Simulation summary

Compound, Symmetry, Case, Method, Remark, Isotropic hyperfine coupling constant of ⁶⁷Zn [MHz], ⁶⁷Zn dipolar hyperfine coupling T (A∥ = a_iso + 2T) [MHz]
wurtzite zinc oxide, -, "As(Zn) center, charge +2, spin 1/2, about C3v symmetry, nucleus: Zn with 4 O at 1.93 to 2.09 Å, 3.33 Å from the atom with the most spin, mean of 6 alike", r2SCAN on HSE06 geometries, this charge is never the stable one; the isotropic part lacks core polarization, 6.96, 0.67
InGaZnO4 (IGZO), P2/m, "Si(Ga)-V(Ga) complex, Ga and Zn ordered in rows, charge -1, spin 1/2, about C1 symmetry, nucleus: Zn with 4 O at 1.91 to 2.01 Å, 2.27 Å from the atom with the most spin", PBEsol on HSE06 geometries, this charge is never the stable one; the isotropic part lacks core polarization, -23.2, 6.76